optB86b-vdW run on orthorhombic Al2Ni2TaTiSi2 (Pmm2) (remark: doubtful: the cell and its end members may not have kept one structure) finished: formation energy referenced to the Pmm2 phases of TiTaNi2Al4 and TiTaNi2Si4 = 24.06 meV per atom